Q: What does HSE06 give for a Ni substitutional on Cu (Ni_Cu) in Ag-Cu compound Ag3Cu in No. 187 (1 in every 9 substituted)?
A: The N(E) within ~0.4 eV of E_F is 0.251 states/eV per atom.

Task: estimate the r2SCAN result for a neutral Bi-on-Sr antisite (Bi_Sr) (site 2 of 4) in strontium bismuth oxide Sr10Bi4O3 in No. 139 (34-atom supercell) (remark: doubtful).
Answer: N(E) within ~0.4 eV of E_F 0.272 states/eV per atom

Task: estimate the HSEsol result for the Ti-Nb-Co-Cu compound TiNbCo2Cu in No. 26.
Answer: N(E) within ~0.4 eV of E_F 0.492 states/eV per atom

Task: estimate the HSE06 result for an Ag substitutional on Pd (Ag_Pd) in Ti2Pd2Ni2InAl in No. 115 (1 in every 8 substituted).
Answer: N(E) within ~0.4 eV of E_F 0.529 states/eV per atom

Task: estimate the PBEsol result for NiPdAuZn in Pmmm.
Answer: N(E) within ~0.4 eV of E_F 0.925 states/eV per atom, DOS spin polarization near E_F -18.07 %, G_Hill 56.26 GPa, Young's modulus (Voigt–Reuss–Hill average) 152.7 GPa, maximum site-projected spin moment 0.220 Bohr magnetons and ν_H 0.357

Task: estimate the PBEsol result for a neutral Rh vacancy (site 2 of 2) in NbFeRh6 in P4/mmm (32-atom cell).
Answer: N(E) within ~0.4 eV of E_F 0.913 states/eV per atom, DOS spin polarization near E_F 6.41 %, net spin magnetic moment per cell 14.24 Bohr magnetons and maximum site-projected spin moment 3.062 Bohr magnetons

Task: estimate the PBEsol result for a Mn substitutional on Rh (Mn_Rh) (site 1 of 2) in La-Rh-Co compound La8Rh5Co in No. 82 (1 in every 10 substituted).
Answer: N(E) within ~0.4 eV of E_F 0.703 states/eV per atom, DOS spin polarization near E_F -14.76 %, net spin magnetic moment per cell 2.798 Bohr magnetons and maximum site-projected spin moment 3.105 Bohr magnetons

Q: What does HSE12s give for the Hf-Zn-In-Pb compound Hf6Zn4InPb in No. 139?
A: The N(E) within ~0.4 eV of E_F is 0.609 states/eV per atom and the formation energy referenced to the P4/mmm phases of Hf3Zn2In and Hf3Zn2Pb is -2.196 meV atom⁻¹.

Q: What does r2SCAN give for Ni substituting for Mn in YMnB4 in Pbam (1 in 8)?
A: The N(E) within ~0.4 eV of E_F is 0.234 states/eV per atom, the DOS spin polarization near E_F is 9.15 %, the net spin magnetic moment per cell is 13.13 Bohr magnetons and the maximum site-projected spin moment is 2.412 Bohr magnetons.

Q: What does r²SCAN+rVV10 give for Mn substituting for Pt in TaPtCuZn in F-43m (1 in 8)?
A: The N(E) within ~0.4 eV of E_F is 0.475 states/eV per atom.

Task: estimate the PBEsol result for a Hf substitutional on Ti (Hf_Ti) in Zr-Ti-Pd compound ZrTiPd in No. 107 (1 in every 9 substituted).
Answer: N(E) within ~0.4 eV of E_F 0.799 states/eV per atom

Q: What does r2SCAN give for the Ti-Mo-Au-Al compound TiMoAuAl in No. 47?
A: The N(E) within ~0.4 eV of E_F is 0.598 states/eV per atom.